Simulation summary

initially bare amorphous HfO2, then modified (O replaced by 2 Cl: 7.5 per nm²), recoil ejection of HfCl4 from the surface, kick along the outward normal to the group HfCl4 as a whole with ligands that it shared with its neighbours, which has 2 Hf-Cl and 1 Cl-Hf bonds to the surface and whose Hf lies 1.39 Å below the highest atom, 1.19 nm² cell at 0 K, one trajectory after a recoil of 5.693 eV by r2SCAN molecular dynamics (remark: a learned potential made the glass) → magnetic moment within the HfCl4's atomic spheres (at 251.04 fs) 0.00 μB, magnetic moment within the HfCl4's atomic spheres (at 299.03 fs) 0.00 μB, magnetic moment within the HfCl4's atomic spheres (at 353.03 fs) 0.00 μB, magnetic moment within the HfCl4's atomic spheres (at 410.03 fs) 0.00 μB, magnetic moment within the HfCl4's atomic spheres (at 470.03 fs) 0.00 μB, magnetic moment within the HfCl4's atomic spheres (at 536.03 fs) 0.00 μB